magnesium scandium gallium oxide MgScGaO4 [R3m], -1.5% biaxial strain parallel to (0001) by GGA-PBEsol → volume 11 Å³/atom
C3GeSi4 [Amm2], +1% strain applied along the [001] axis by PET-OMat-S (machine-learned potential) → volume 13 Å³/atom